First-principles data

Within DFT (r2SCAN), CaCdGe (P$\bar{6}$2m) is found to have a shear modulus of 41 GPa and an E of 99 GPa. Within r²SCAN+rVV10, Sc$_3$Bi$_2$Se (Fddd) is found to have a shear modulus of 43 GPa and an E of 107 GPa. Within DFT (LDA), BaTi$_2$As$_2$O (P4/mmm) is found to have a shear modulus of 45 GPa and an E of 116 GPa. β-CaB$_4$O$_7$ was studied in DFT (r2SCAN), where its shear modulus equals 124 GPa and its E equals 288 GPa.